DFT results

[r2SCAN] Σ5 (210)[001] symmetric tilt GB in CsCl-type RuAl with P on Ru sites, 0.84 solute atoms/nm² (remark: not checked against measurements): segregation energy from the same sort of site in bulk RuAl (negative if bound) at the most stable site = -2.58 eV